Relaxed structures from a DFT study of interstitial Cu at the Sb core of the 30° Shockley partial in GaSb (F-43m)

They can include metastable forms and reference structures, such as a clean host or a free molecule. Learned potentials proposed many of the starting structures, and made any amorphous part.

The defect in the dipole's cell (CuGa288Sb288, charge +1), relaxed in r2SCAN:
577
Lattice="23.1983 -21.2788 1.0439 21.9976 21.2788 -0.9209 0 0 17.3492" pbc="T T T"
Sb 13.517 10.175 -0.394
Ga 16.041 11.049 -0.256
Ga 31.081 11.09 -0.312
Sb 18.598 6.633 -0.204
Sb 26.132 6.63 -0.17
Ga 21.109 7.509 -0.17
Ga 28.628 7.515 -0.225
Sb 21.086 10.168 -0.184
Sb 28.597 10.17 -0.231
Ga 23.592 11.05 -0.179
Sb 16.071 13.715 -0.224
Ga 18.592 14.592 -0.153
Ga 26.105 14.6 -0.17
Ga 18.658 3.975 -0.13
Ga 26.204 3.975 -0.11
Sb 23.602 13.711 -0.14
Sb 18.661 17.253 -0.06
Sb 26.15 17.259 -0.09
Ga 23.838 0.433 0.043
Ga 21.182 18.152 -0.037
Sb 13.881 -0.451 0.137
Ga 16.369 0.432 0.089
Ga 14.003 -3.109 0.286
Ga 29.071 -3.096 0.262
Sb 34.23 -3.88 0.431
Ga 11.584 -6.698 0.546
Ga 34.214 -6.567 0.531
Sb 11.537 -4.049 0.495
Sb 9.079 -7.552 0.644
Ga 6.652 -3.118 0.762
Ga 36.775 -3.042 0.926
Sb 6.793 -0.451 0.932
Ga 4.33 0.459 1.053
Cu 10.899 -1.154 1.235
Sb 44.591 -0.459 1.179
Ga 42.117 0.446 1.25
Sb 4.582 3.116 1.303
Sb 36.938 -0.397 1.415
Ga 7.128 3.996 1.365
Sb 7.186 6.656 1.471
Ga 37.321 4.054 1.623
Sb 37.36 6.692 1.661
Ga 9.724 7.498 1.68
Ga 12.258 11.094 1.747
Sb 12.32 3.024 1.82
Sb 34.836 3.217 1.827
Ga 32.364 7.57 1.798
Sb 32.344 10.209 1.824
Ga 14.839 3.945 1.944
Sb 14.799 6.614 1.858
Sb 29.889 6.638 1.933
Ga 17.316 7.504 1.949
Sb 17.306 10.168 1.927
Ga 27.343 11.046 1.947
Ga 29.951 3.982 2.003
Sb 22.373 6.627 2.007
Ga 24.875 7.507 1.999
Sb 24.843 10.164 1.987
Ga 19.821 11.048 1.98
Sb 19.84 13.71 2.02
Sb 27.338 13.7 1.986
Ga 22.351 14.597 2.036
Sb 32.525 -0.438 2.127
Sb 19.94 3.09 2.059
Sb 27.465 3.09 2.062
Ga 22.441 3.971 2.071
Sb 22.409 17.257 2.127
Ga 24.917 18.159 2.101
Sb 25.136 -0.452 2.205
Ga 20.108 0.439 2.223
Ga 27.628 0.435 2.164
Ga 22.77 -17.267 2.345
Sb 17.628 -0.452 2.266
Ga 12.546 0.409 2.322
Sb 20.266 -18.167 2.384
Sb 22.841 -14.611 2.432
Ga 25.352 -13.724 2.439
Ga 22.837 -6.641 2.438
Sb 22.774 -3.985 2.364
Ga 17.744 -3.107 2.383
Ga 25.277 -3.106 2.37
Ga 17.854 -13.709 2.496
Sb 17.86 -11.058 2.52
Sb 25.376 -11.065 2.472
Ga 20.358 -10.177 2.473
Ga 27.892 -10.187 2.517
Sb 20.335 -7.522 2.453
Sb 27.884 -7.526 2.49
Ga 15.318 -6.651 2.527
Sb 15.255 -3.997 2.459
Sb 30.357 -3.98 2.473
Ga 32.867 -3.056 2.527
Ga 12.855 -10.217 2.646
Ga 30.399 -6.641 2.572
Sb 32.945 -11.099 2.678
Sb 12.841 -7.577 2.678
Sb 35.479 -7.504 2.735
Ga 34.812 0.705 2.665
Ga 7.833 -6.693 2.836
Ga 10.307 -3.153 2.755
Sb 7.838 -4.05 2.908
Ga 38.01 -6.658 2.977
Sb 38.067 -3.995 3.07
Ga 8.059 0.448 3.114
Ga 40.613 -3.13 3.159
Sb 3.064 -0.449 3.201
Ga 0.587 0.454 3.27
Sb 40.889 -0.475 3.404
Ga 38.42 0.39 3.515
Sb 8.384 3.082 3.541
Sb 10.387 -0.606 3.665
Sb 38.543 3.08 3.736
Ga 36.117 7.56 3.846
Ga 10.962 3.878 3.907
Sb 10.986 6.571 3.885
Sb 13.515 10.174 3.944
Ga 33.632 4.171 3.987
Sb 33.594 6.779 3.979
Ga 13.506 7.492 3.998
Ga 31.094 11.054 4.021
Sb 18.597 6.629 4.133
Ga 28.635 7.516 4.108
Sb 28.598 10.167 4.104
Ga 16.035 11.054 4.083
Sb 16.059 13.724 4.117
Sb 16.155 3.074 4.151
Sb 23.713 3.087 4.25
Sb 31.213 3.092 4.156
Ga 18.66 3.971 4.206
Ga 26.205 3.969 4.226
Sb 26.14 6.626 4.164
Ga 21.106 7.507 4.167
Sb 21.084 10.166 4.151
Ga 23.59 11.049 4.158
Sb 23.599 13.709 4.195
Ga 18.581 14.594 4.191
Ga 26.102 14.598 4.167
Sb 26.145 17.257 4.249
Ga 31.284 0.409 4.306
Sb 18.641 17.255 4.292
Ga 21.159 18.153 4.307
Sb 28.813 -0.454 4.387
Sb 21.398 -0.449 4.387
Ga 16.374 0.43 4.429
Ga 23.883 0.434 4.367
Sb 24.002 -18.161 4.509
Ga 26.525 -17.261 4.518
Sb 19.018 -3.992 4.549
Ga 21.511 -3.104 4.521
Sb 13.898 -0.469 4.503
Ga 19.023 -17.274 4.568
Sb 19.091 -14.616 4.647
Sb 26.601 -14.603 4.611
Ga 21.59 -13.725 4.607
Sb 21.608 -11.067 4.639
Ga 24.114 -10.184 4.637
Sb 24.096 -7.526 4.616
Ga 19.082 -6.646 4.623
Ga 26.607 -6.65 4.643
Sb 26.549 -3.993 4.562
Ga 14.018 -3.123 4.643
Ga 29.057 -3.1 4.605
Ga 29.127 -13.725 4.676
Sb 29.161 -11.059 4.7
Ga 16.61 -10.181 4.698
Sb 16.587 -7.531 4.681
Sb 14.122 -11.085 4.788
Ga 31.687 -10.181 4.82
Sb 31.701 -7.502 4.765
Sb 34.249 -3.882 4.765
Ga 11.591 -6.731 4.873
Ga 34.222 -6.569 4.865
Sb 11.569 -4.095 4.863
Sb 9.085 -7.581 4.978
Ga 6.642 -3.107 5.106
Ga 36.816 -3.084 5.243
Ga 34.898 0.699 5.178
Sb 6.753 -0.435 5.259
Ga 4.297 0.469 5.392
Sb 44.518 -0.456 5.547
Ga 42.036 0.446 5.636
Sb 4.573 3.122 5.641
Sb 37.181 -0.466 5.699
Ga 7.123 3.995 5.701
Sb 7.183 6.656 5.811
Ga 37.347 4.056 5.916
Sb 37.371 6.691 5.992
Ga 9.721 7.498 6.015
Sb 34.876 3.197 6.078
Ga 12.255 11.094 6.084
Sb 12.313 3.009 6.155
Sb 14.795 6.607 6.194
Ga 32.358 7.571 6.184
Sb 32.345 10.206 6.184
Ga 14.837 3.936 6.277
Ga 29.943 3.983 6.303
Sb 22.376 6.627 6.342
Sb 29.882 6.638 6.273
Ga 17.313 7.499 6.284
Ga 24.877 7.504 6.331
Sb 17.304 10.163 6.26
Sb 24.841 10.159 6.322
Ga 19.819 11.041 6.316
Ga 27.34 11.036 6.284
Sb 27.33 13.687 6.321
Sb 32.747 -0.381 6.411
Sb 19.95 3.091 6.393
Sb 27.459 3.089 6.402
Ga 22.448 3.971 6.408
Sb 19.839 13.702 6.354
Ga 22.348 14.591 6.37
Ga 24.903 18.155 6.431
Ga 20.153 0.441 6.544
Ga 27.582 0.434 6.546
Sb 22.401 17.251 6.458
Sb 17.685 -0.46 6.573
Sb 25.105 -0.456 6.57
Sb 20.249 -18.166 6.728
Ga 22.756 -17.264 6.687
Sb 22.772 -3.989 6.705
Ga 17.77 -3.114 6.716
Ga 25.273 -3.109 6.711
Ga 12.608 0.394 6.688
Sb 22.833 -14.607 6.773
Ga 17.861 -13.707 6.828
Ga 25.345 -13.717 6.78
Sb 25.376 -11.058 6.811
Ga 20.36 -10.178 6.813
Sb 20.336 -7.524 6.796
Sb 27.892 -7.515 6.827
Ga 22.836 -6.644 6.779
Sb 15.29 -4.02 6.791
Sb 30.38 -3.957 6.805
Ga 32.895 -3.018 6.85
Sb 17.862 -11.058 6.858
Ga 27.893 -10.177 6.858
Ga 15.335 -6.672 6.861
Ga 30.411 -6.623 6.905
Sb 32.943 -11.1 7.016
Ga 12.867 -10.258 6.976
Sb 12.868 -7.629 6.986
Sb 35.473 -7.504 7.076
Ga 10.33 -3.281 7.085
Ga 7.824 -6.714 7.16
Sb 7.825 -4.073 7.239
Ga 38.001 -6.655 7.328
Sb 38.045 -3.989 7.437
Ga 40.585 -3.117 7.511
Sb 3.04 -0.454 7.525
Ga 7.931 0.466 7.478
Ga 0.584 0.461 7.592
Sb 10.305 -0.678 7.66
Sb 40.765 -0.452 7.798
Sb 8.391 3.081 7.879
Ga 38.277 0.482 7.951
Sb 38.51 3.142 8.091
Ga 10.98 3.881 8.248
Sb 10.984 6.572 8.221
Ga 36.122 7.54 8.188
Ga 33.646 4.006 8.301
Sb 33.629 6.661 8.307
Ga 13.507 7.493 8.332
Sb 13.515 10.173 8.279
Ga 28.626 7.506 8.449
Sb 28.594 10.158 8.442
Ga 16.039 11.047 8.418
Ga 31.079 11.069 8.357
Sb 16.169 3.081 8.482
Sb 31.178 3.118 8.484
Ga 18.67 3.978 8.539
Sb 18.602 6.634 8.468
Sb 26.131 6.627 8.504
Ga 21.112 7.509 8.503
Sb 21.084 10.167 8.489
Ga 23.59 11.047 8.494
Sb 16.067 13.713 8.45
Sb 23.594 13.705 8.533
Ga 18.587 14.59 8.523
Ga 26.095 14.591 8.501
Ga 31.408 0.475 8.555
Sb 23.712 3.086 8.591
Ga 26.205 3.973 8.565
Sb 26.124 17.248 8.58
Sb 18.651 17.251 8.616
Ga 21.168 18.151 8.641
Sb 21.369 -0.452 8.746
Sb 28.914 -0.446 8.688
Ga 16.465 0.443 8.727
Ga 23.851 0.433 8.725
Sb 24.001 -18.157 8.845
Sb 14.022 -0.487 8.787
Ga 19.016 -17.268 8.915
Ga 26.522 -17.254 8.855
Sb 26.599 -14.598 8.949
Ga 21.585 -13.723 8.95
Sb 19.019 -3.995 8.896
Sb 26.558 -3.984 8.899
Ga 21.51 -3.106 8.864
Ga 29.07 -3.097 8.937
Sb 19.083 -14.61 8.99
Ga 29.126 -13.726 9.016
Sb 21.608 -11.065 8.98
Sb 29.159 -11.06 9.039
Ga 16.605 -10.194 9.04
Ga 24.115 -10.18 8.977
Sb 16.584 -7.543 9.028
Sb 24.102 -7.522 8.955
Ga 19.077 -6.65 8.966
Ga 26.613 -6.643 8.981
Ga 14.043 -3.149 8.961
Sb 14.115 -11.098 9.139
Sb 31.695 -7.501 9.104
Sb 11.63 -4.219 9.149
Sb 34.23 -3.879 9.106
Ga 31.684 -10.179 9.157
Ga 11.618 -6.831 9.174
Ga 34.213 -6.566 9.206
Sb 9.082 -7.578 9.306
Ga 6.616 -3.127 9.431
Ga 36.775 -3.04 9.602
Sb 6.659 -0.451 9.605
Ga 4.22 0.481 9.726
Sb 44.561 -0.46 9.874
Ga 42.094 0.448 9.937
Sb 4.568 3.124 9.977
Ga 7.13 3.982 10.044
Sb 36.941 -0.396 10.092
Sb 7.183 6.647 10.15
Ga 37.321 4.053 10.306
Sb 37.36 6.691 10.351
Ga 9.72 7.498 10.352
Ga 12.257 11.093 10.42
Sb 12.359 3.039 10.483
Sb 34.835 3.218 10.505
Sb 14.809 6.63 10.527
Ga 32.364 7.565 10.473
Sb 32.345 10.203 10.498
Sb 10.359 -0.683 10.623
Ga 14.866 3.968 10.61
Sb 29.888 6.635 10.609
Ga 17.326 7.512 10.622
Sb 17.309 10.173 10.601
Ga 27.342 11.04 10.618
Sb 19.944 3.091 10.733
Sb 27.465 3.089 10.738
Ga 22.444 3.971 10.746
Ga 29.951 3.98 10.679
Sb 22.373 6.627 10.681
Ga 24.875 7.505 10.673
Sb 24.842 10.161 10.66
Ga 19.823 11.05 10.655
Sb 19.84 13.711 10.695
Sb 27.335 13.692 10.651
Ga 22.349 14.595 10.711
Sb 32.526 -0.437 10.804
Ga 27.628 0.435 10.844
Sb 22.4 17.255 10.801
Ga 24.906 18.154 10.772
Sb 17.638 -0.454 10.943
Sb 25.136 -0.452 10.89
Ga 12.73 0.425 10.888
Ga 20.116 0.441 10.905
Ga 22.76 -17.263 11.025
Sb 22.776 -3.986 11.046
Ga 25.279 -3.106 11.048
Sb 20.258 -18.166 11.062
Sb 22.835 -14.608 11.111
Ga 25.346 -13.72 11.12
Sb 20.336 -7.524 11.136
Ga 22.838 -6.642 11.117
Sb 15.286 -4.016 11.135
Sb 30.356 -3.979 11.149
Ga 17.764 -3.109 11.058
Ga 17.854 -13.71 11.176
Sb 17.859 -11.059 11.203
Sb 25.373 -11.062 11.15
Ga 20.358 -10.178 11.153
Ga 27.889 -10.183 11.196
Sb 27.882 -7.523 11.167
Ga 15.327 -6.668 11.201
Ga 30.398 -6.639 11.247
Ga 10.341 -3.266 11.245
Ga 32.866 -3.055 11.203
Ga 12.862 -10.241 11.328
Ga 34.814 0.705 11.342
Sb 32.943 -11.099 11.351
Sb 12.854 -7.607 11.35
Sb 35.478 -7.505 11.409
Ga 7.831 -6.709 11.493
Sb 7.843 -4.067 11.548
Ga 38.009 -6.659 11.652
Sb 38.065 -3.996 11.746
Ga 8.121 0.439 11.668
Ga 40.611 -3.131 11.839
Sb 3.041 -0.456 11.891
Ga 0.57 0.457 11.961
Sb 40.883 -0.477 12.092
Ga 38.416 0.388 12.2
Sb 8.439 3.061 12.198
Sb 38.542 3.078 12.418
Ga 36.113 7.574 12.535
Ga 11.006 3.89 12.577
Sb 10.995 6.579 12.552
Sb 13.518 10.179 12.617
Ga 33.631 4.175 12.664
Sb 33.593 6.783 12.658
Ga 13.516 7.499 12.67
Ga 31.095 11.058 12.692
Sb 16.154 3.088 12.823
Sb 31.213 3.094 12.832
Sb 18.598 6.631 12.807
Sb 26.139 6.627 12.84
Ga 21.108 7.508 12.842
Ga 28.635 7.519 12.783
Sb 21.086 10.167 12.826
Sb 28.599 10.17 12.778
Ga 16.039 11.058 12.758
Ga 23.592 11.05 12.832
Sb 16.062 13.726 12.792
Ga 26.109 14.597 12.836
Sb 23.711 3.088 12.927
Ga 18.664 3.973 12.881
Ga 26.203 3.97 12.902
Sb 23.605 13.71 12.868
Ga 18.585 14.595 12.867
Sb 26.155 17.257 12.909
Ga 23.872 0.435 13.05
Ga 31.284 0.411 12.983
Sb 18.645 17.255 12.969
Ga 21.165 18.153 12.987
Sb 13.848 -0.478 13.132
Sb 28.815 -0.453 13.064
Sb 21.382 -0.448 13.077
Ga 16.329 0.44 13.073
Sb 24 -18.159 13.185
Ga 19.021 -17.273 13.249
Ga 26.524 -17.261 13.198
Sb 19.016 -3.988 13.236
Sb 26.549 -3.992 13.24
Ga 21.509 -3.102 13.202
Sb 19.089 -14.615 13.327
Sb 26.601 -14.604 13.289
Ga 21.589 -13.725 13.288
Sb 21.607 -11.067 13.319
Ga 24.113 -10.183 13.316
Sb 24.097 -7.526 13.295
Ga 19.076 -6.642 13.304
Ga 26.607 -6.648 13.321
Ga 14.015 -3.131 13.288
Ga 29.057 -3.1 13.282
Ga 29.127 -13.727 13.353
Sb 29.161 -11.061 13.375
Ga 16.606 -10.177 13.38
Sb 16.581 -7.528 13.368
Sb 31.701 -7.504 13.44
Sb 11.546 -4.041 13.45
Sb 34.248 -3.884 13.44
Sb 14.114 -11.067 13.489
Ga 31.687 -10.182 13.495
Ga 11.571 -6.688 13.496
Ga 34.221 -6.57 13.54
Sb 9.08 -7.575 13.643
Ga 6.662 -3.131 13.759
Ga 36.815 -3.086 13.92
Sb 6.894 -0.466 13.876
Ga 34.896 0.7 13.856
Ga 4.405 0.453 14.007
Sb 44.525 -0.458 14.24
Ga 42.042 0.445 14.322
Sb 4.598 3.11 14.303
Sb 37.175 -0.469 14.379
Ga 7.148 3.972 14.366
Sb 7.195 6.64 14.474
Ga 37.346 4.058 14.594
Sb 37.37 6.695 14.672
Ga 9.728 7.496 14.688
Sb 12.332 3.042 14.827
Sb 34.875 3.198 14.754
Ga 12.258 11.093 14.76
Sb 14.803 6.624 14.87
Sb 29.883 6.647 14.949
Ga 32.358 7.586 14.86
Sb 17.31 10.171 14.935
Sb 32.341 10.224 14.862
Ga 14.849 3.958 14.955
Ga 29.943 3.99 14.979
Sb 22.373 6.626 15.018
Ga 17.321 7.508 14.96
Ga 24.875 7.504 15.007
Sb 24.841 10.16 14.997
Ga 19.826 11.047 14.991
Ga 27.34 11.038 14.958
Sb 19.849 13.708 15.029
Sb 27.331 13.689 14.995
Ga 22.36 14.597 15.045
Sb 32.747 -0.381 15.086
Sb 19.94 3.091 15.072
Sb 27.46 3.092 15.078
Ga 22.442 3.969 15.084
Sb 22.424 17.257 15.132
Ga 24.934 18.161 15.104
Sb 25.104 -0.454 15.246
Ga 20.095 0.439 15.221
Ga 27.582 0.437 15.221
Sb 17.604 -0.447 15.257
Ga 12.58 0.424 15.275
Sb 20.253 -18.167 15.404
Ga 22.76 -17.267 15.366
Sb 22.836 -14.61 15.449
Sb 22.77 -3.987 15.384
Ga 17.744 -3.101 15.39
Ga 25.272 -3.108 15.388
Ga 17.86 -13.704 15.506
Ga 25.348 -13.72 15.458
Sb 17.861 -11.055 15.538
Sb 25.378 -11.06 15.487
Ga 20.359 -10.176 15.49
Ga 27.894 -10.177 15.531
Sb 20.333 -7.522 15.473
Sb 27.893 -7.515 15.502
Ga 15.312 -6.649 15.536
Ga 22.834 -6.642 15.455
Sb 15.26 -3.996 15.468
Sb 30.381 -3.958 15.48
Ga 32.895 -3.018 15.525
Ga 30.413 -6.625 15.58
Sb 32.946 -11.102 15.689
Ga 12.843 -10.18 15.659
Sb 12.817 -7.529 15.672
Ga 10.304 -3.232 15.651
Sb 35.474 -7.505 15.751
Ga 7.825 -6.713 15.835
Sb 7.827 -4.077 15.905
Ga 38.002 -6.655 16.003
Sb 38.047 -3.99 16.113
Ga 8.037 0.46 16.124
Ga 40.588 -3.118 16.187
Sb 10.378 -0.677 16.18
Sb 3.141 -0.45 16.177
Ga 0.657 0.452 16.254
Sb 40.765 -0.455 16.476
Ga 38.277 0.48 16.626
Sb 8.403 3.082 16.555
Sb 38.513 3.139 16.764
Ga 10.979 3.883 16.924
Sb 10.988 6.574 16.896
Ga 36.114 7.562 16.857
Ga 33.645 4.011 16.975
Sb 33.628 6.668 16.981
Ga 13.509 7.494 17.011
Ga 31.409 0.477 17.228
Sb 16.153 3.079 17.165
Sb 31.179 3.121 17.157
Sb 23.71 3.088 17.265
Sb 21.351 -0.45 17.409
Sb 28.916 -0.445 17.36
Sb 24.019 -18.162 17.515
Ga 26.541 -17.269 17.525
Ga 21.497 -3.104 17.537
Ga 19.019 -17.269 17.589
Sb 26.61 -14.61 17.619
Ga 21.588 -13.724 17.624
Sb 24.103 -7.522 17.628
Ga 19.066 -6.642 17.637
Sb 19.001 -3.987 17.566
Sb 26.56 -3.984 17.573
Sb 19.086 -14.611 17.664
Ga 29.135 -13.733 17.679
Sb 21.611 -11.065 17.653
Sb 29.163 -11.065 17.708
Ga 16.599 -10.181 17.713
Ga 24.117 -10.181 17.651
Sb 16.569 -7.528 17.698
Ga 26.614 -6.643 17.654
Sb 14.103 -11.068 17.803
Ga 31.687 -10.182 17.83
Sb 31.697 -7.504 17.778
